Crystal, System, Theory, Remark, Result
bare (-111) surface of monoclinic HfO2, "reaction Hf(acac)4* + 4 H* (on O) → Hf vacancy holding 4 H + Hf(acac)4(g) at a top Hf atom (originally bonded to 6 O), periodic surface cell, 1.31 nm² in area", r²SCAN+rVV10, not checked against measurements; a state may be metastable; crowded by its periodic images, desorption energy of the etch product 3.64 eV
interstitial O in amorphous In-Ga-Zn-O with an In:Ga:Zn atomic ratio of 5:1:6, "at a site where it rests at charge 0 as a peroxide ion, with O bonded to In at 2.24 Å, In at 2.31 Å, Zn at 2.42 Å, and O bonded to In at 2.20 Å, In at 2.31 Å, In at 2.35 Å", r²SCAN, "a learned potential made the glass; not checked against measurements, and a related check on crystals missed; one site in one model", transition level above valence band (0/-2) 0.57 eV